Computed values

## LaAu₄Zn₃ (P4/mmm)
PET-OMat-S (machine-learned potential) results
V/N: 20 Å3/atom

## Pb₃S₂Br₂ (C2/m)
PBEsol results
computed lowest direct bandgap: 1.223 eV